DFT results

According to r²SCAN+U, La9Ni5O19 [Fmm2] has an energy offset ΔE to the next same-spin valence band of 0.17 eV.

According to r2SCAN, PtBe [Pm-3m] has a real part of the dielectric function at 633 nm of -3.6 and an Im(ε) at 633 nm of 15.

At the r²SCAN+rVV10 level, KAgUTe3 [Cmcm] shows a potassium 3p occupation number per atom of 6.0, a normalized first moment of the occupied K 3p projected density of states about the VBM of -13.98 eV, a silver 4d occupation number per atom of 9.8, a normalized first moment of the occupied Ag 4d projected density of states about the VBM of -4.23 eV, a uranium 6d occupation number per atom of 2.5 and a uranium 5f occupation number per atom of 3.0.

According to r²SCAN+rVV10, TeSeI2 [Cm] has an energy above the convex hull of 72 meV atom⁻¹, a cohesive energy Ec of 2.04 eV/atom, a mass per unit volume of 5.13 g/cc and a formation enthalpy with spin-orbit coupling of -0.009 eV/atom.

At the r²SCAN+rVV10 level, La3YSb3 [C2] shows an antimony 5s occupation number per atom of 1.5, an antimony 5s band centre (filled states only, Fermi level at zero) of -9.40 eV, an antimony 5p occupation number per atom of 3.7 and an antimony 5p band centre (filled states only, Fermi level at zero) of -2.68 eV.

According to r²SCAN+rVV10, Rb2BaO2 [P-3m1] has a calculated bandgap of 1.58 eV.

According to r2SCAN, Ra2SrPaO6 [C2/m] has a modulus of the O atomic spin moment with SO coupling of 0.10 Bohr magnetons and a total spin moment M_spin with spin–orbit coupling (SOC) of 0.70 μB per formula unit.

According to r2SCAN, Ru-99 Moessbauer spectrometry of Ni4RuAl5 [P4/mmm] has a ruthenium isomer shift referenced to metallic ruthenium of -0.36 mm/s, a Ru quadrupole interaction eQV_zz of 0.43 mm/s, an electric field gradient Vzz at Ru of 5.57 ×10²¹ V/m² and an asymmetry parameter η of the Ru EFG tensor of 0.00.